Formula & Space group & Theory & Result \\
\hline
tetragonal MgCd3Te4 & I-42m, no. 121 & r2SCAN+rVV10 & percent change in lattice parameter a per 1% change in volume 0.34; per cent change in c-axis length for a unit-cell volume change of 1 per cent 0.33 \\
monoclinic La3Re2O10 & C2/m, no. 12 & DFT (r2SCAN) & percent change in lattice parameter a per 1% change in volume 0.29; percent change in lattice parameter b per 1% change in volume 0.12; per cent change in c-axis length for a unit-cell volume change of 1 per cent 0.52 \\
orthorhombic Mg2CdTeSe2 & Cmc2_1, no. 36 & r2SCAN+rVV10 & percent change in lattice parameter a per 1% change in volume 0.33; percent change in lattice parameter b per 1% change in volume 0.35; per cent change in c-axis length for a unit-cell volume change of 1 per cent 0.32 \\
6H-BaRuO3 & - & DFT (r2SCAN) & percent change in lattice parameter a per 1% change in volume 0.33; per cent change in c-axis length for a unit-cell volume change of 1 per cent 0.34 \\
orthorhombic Sb2TeS5 & Cmcm, no. 63 & r2SCAN+rVV10 & percent change in lattice parameter a per 1% change in volume 0.07; percent change in lattice parameter b per 1% change in volume 0.80; per cent change in c-axis length for a unit-cell volume change of 1 per cent 0.13 \\
SrCa(SO4)2 & P-3m1 & DFT (r2SCAN) & percent change in lattice parameter a per 1% change in volume 0.28; per cent change in c-axis length for a unit-cell volume change of 1 per cent 0.45 \\
TaPt2 & Cmcm & DFT (r2SCAN) & percent change in lattice parameter a per 1% change in volume 0.30; percent change in lattice parameter b per 1% change in volume 0.32; per cent change in c-axis length for a unit-cell volume change of 1 per cent 0.38 \\
monoclinic Ca5VO6 & C2/m, no. 12 & r2SCAN+U & percent change in lattice parameter a per 1% change in volume 0.33; percent change in lattice parameter b per 1% change in volume 0.34; per cent change in c-axis length for a unit-cell volume change of 1 per cent 0.33 \\
tetragonal BaNi2Sn2O7 & I4/mmm, no. 139 & r2SCAN+U & percent change in lattice parameter a per 1% change in volume 0.31; per cent change in c-axis length for a unit-cell volume change of 1 per cent 0.38 \\
trigonal Au3In2 & P-3m1, no. 164 & DFT (r2SCAN) & percent change in lattice parameter a per 1% change in volume 0.29; per cent change in c-axis length for a unit-cell volume change of 1 per cent 0.41 \\
potarite (PdHg) & P4/mmm, no. 123 & DFT (r2SCAN) & percent change in lattice parameter a per 1% change in volume 0.34; per cent change in c-axis length for a unit-cell volume change of 1 per cent 0.33 \\
Au5Sn & R32 & DFT (r2SCAN) & percent change in lattice parameter a per 1% change in volume 0.33; per cent change in c-axis length for a unit-cell volume change of 1 per cent 0.34 \\